Computed values

Compound & Symmetry & System & Theory & Remark & Result \\
\hline
cadmium metastannate (CdSnO$_3$) & #167 & - & r2SCAN & - & E$_{form}$ -1.64 eV/atom \\
Al5AsP3Sb & Cm & - & PBEsol & - & bulk modulus B 75 GPa \\
L12 TaIr$_3$ & #221 & cadmium on the tantalum site ($\mathrm{Cd_{Ta}}$), 1 in 8 & PBEsol & doubtful & energy of substitution 3.47 eV \\
Ti2Pd9Ge & P4/mmm & Zn substituting for Pd (site 3 of 4), 1 in 36 & HISS & - & DOS within ~0.4 eV of E$_F$ 0.284 states/eV per atom \\
Mo$_2$CrRuN$_4$(10-10) surface & #164 & 12.2 Å film & PBEsol & doubtful & vacuum work function 4.88 eV \\
MnSeF & #156 & 2D sheet, 4 layers & rVV10 & doubtful & vacuum work function 5.27 eV \\
Ni8N & Fm-3m & - & optPBE-vdW & - & DOS within ~0.2 eV of E$_F$ 1.379 states/eV per atom; spin polarisation near the Fermi level -39.61 %; maximum local spin moment 0.590 μ_B \\
fergusonite yttrium niobate & - & tellurium on the niobium site ($\mathrm{Te_{Nb}}$), 1 in 8 & v2-sregTM & - & net spin magnetisation per cell 1.034 μ_B; maximum local spin moment 0.193 μ_B \\
MgSnSi$_2$O$_6$ & #15 & - & HSE06 & - & E$_{form}$ -2.51 eV/atom \\
Pd$_3$Au$_3$Ag$_3$In$_5$Sn & #146 & - & HSE06 & doubtful: the cell and its end members may not have kept one structure & alloy formation enthalpy from the P3m1 parent compounds PdAuAgSn$_2$ and PdAuAgIn$_2$ -11.03 meV per atom \\
Ca$_3$Tl$_4$Al$_2$ & #12 & - & PBEsol & - & DOS within ~0.4 eV of E$_F$ 0.419 states/eV per atom \\
WMo3S7Se & Cm & neutral Se-on-S antisite (site 7 of 7), 24-atom cell, from the pure elements & optB88-vdW & doubtful: it includes the strain energy of another functional's geometry & defect formation enthalpy ΔH$_f$ 0.78 eV \\
MgCd3Zn2Se6 & Cm & - & HSE06 & - & average volume per atom 26.5 Å³/atom \\
silicon telluride (Si$_2$Te$_3$) & #162 & - & LDA & - & DOS within ~0.2 eV of E$_F$ 0.370 states/eV per atom \\
CoNiSi & Pnma & (001) surface, 14.0 Å film & PBEsol & - & vacuum work function 4.76 eV \\
Sr4BiTe2Br & I4/mmm & (100) surface, 9.9 Å film & HSE06 & - & calculated bandgap 1.68 eV \\
Mg$_2$ZnHgTe$_4$ & #6 & - & PBEsol & - & avg. distance from Hg to its 4 NNs 2.815 Å; avg. distance from Zn to its 4 NNs 2.652 Å \\
In$_2$Ga$_2$Al$_3$As$_7$ & #8 & neutral vacant arsenic site ($\mathrm{Va_{As}}$) (site 2 of 7), 56-atom cell & HSE06 & doubtful & net spin magnetisation per cell 0.500 μ_B; maximum local spin moment 0.077 μ_B \\
PdAgF$_4$(001) surface & #14 & 8.4 Å film & WC & doubtful: it includes the strain energy of another functional's geometry & surface energy σ 0.43 J m-2 \\
In$_4$Bi$_2$SeS & #22 & - & PET-OMat-S (machine-learned potential) & - & alloy formation enthalpy from the I41/amd parent compounds In$_2$BiSe and In$_2$BiS 2.228 meV per atom \\
B2 RhAl & Pm-3m & Sb substituting for Al, 1 in 16 & WC & - & DOS within ~0.4 eV of E$_F$ 0.474 states/eV per atom \\
Ti$_3$Ta$_2$Ge$_3$ & #193 & - & rev-vdW-DF2 & - & DOS within ~0.4 eV of E$_F$ 0.737 states/eV per atom \\
La3Y3ScSe8 & R-3m & neutral Y vacancy, 30-atom cell, from the pure elements & PET-OMat-S (machine-learned potential) & - & defect formation enthalpy ΔH$_f$ 1.83 eV \\
ScSeS(100) surface & #4 & 11.0 Å film & WC & doubtful: the cell's symmetry or starting geometry may have kept it from a lower structure & DOS within ~0.2 eV of E$_F$ 0.078 states/eV per atom \\
Fe$_6$Ga$_2$B & #189 & - & PET-OMat-S (machine-learned potential) & - & elastic stiffness constant C$_{44}$ 97.88 GPa; Poisson's ratio ν$_H$ in the Hill approximation 0.280; longitudinal sound speed in the polycrystalline material 5.423 km s⁻¹; transverse elastic wave velocity in the polycrystal 2.996 km s⁻¹; Θ$_D$ (elastic) 440.0 K \\
SrRhGeSi$_2$ & #107 & - & r2SCAN & - & unit-cell edge length a 4.282 Å; lattice parameter c 10.22 Å \\
CoRuCuAl$_3$ & #139 & - & PET-OMat-S (machine-learned potential) & - & bulk modulus B 160 GPa \\
LaZnGa3 & - & (100) film, about 9 Å thick, with Tl for the outermost Ga & r2SCAN & - & calculated bandgap 0.00 eV \\
ordered Hf$_{0.5}$Ti$_{1.5}$Al & #164 & zirconium on the titanium site ($\mathrm{Zr_{Ti}}$) (14-fold site), 16.7% Zr & r2SCAN & - & unit-cell edge length a 4.632 Å; lattice parameter c 5.746 Å; ⟨d⟩ from the doped site to its 14 NNs 3.037 Å; volume change per atom 3.011 % \\
bismuth indate (BiInO$_3$) & #161 & (11-20) surface plane, 8.8 Å film & r2SCAN & - & surface energy σ 1.07 J m-2 \\
KCuS & #62 & - & PBEsol & doubtful & directionally averaged hole effective mass (harmonic mean) 0.932 m₀ \\
tetragonal zircon BiVO4 & I41/amd & - & DD-RSH-CAM & - & calculated largest gap near E$_F$ 4.655 eV; calculated energy gap between occupied and unoccupied states 4.655 eV \\